BaPdNiZn in R3m, no. 160 was studied in r2SCAN, where its density of states within about 0.2 eV of the Fermi level equals 0.522 states/eV per atom and its mean Fermi velocity equals 5.438 10⁵ m/s.
Within PBEsol, the (110) surface of MgTiTa in P4/nmm (6.9 Å film) is found to have a density of states within about 0.2 eV of the Fermi level of 1.313 states/eV per atom.
Within PBEsol, the (110) surface of Zr3PdZn2 in P4/mmm (9.4 Å film) is found to have a density of states within about 0.2 eV of the Fermi level of 1.129 states/eV per atom.
Within HSE06, the (100) face of Hf$_{4}$AlP in I422, no. 97 (thickness t = 6.5 Å) is found to have a density of states within about 0.2 eV of the Fermi level of 0.421 states/eV per atom.